Calculated properties

Task: estimate the optB88-vdW//rev-vdW-DF2 result for EtCp adsorbed on Si-terminated NiSi2(111) (remark: the same calculation in rev-vdW-DF2 missed its lab check).
Answer: formation energy relative to CH4(g) and H2(g) 6.03 eV